Computed values

Crystal; Symmetry; Method; Mass density [g/cc]
Mn4SrO5; No. 15; r²SCAN+U; 4.38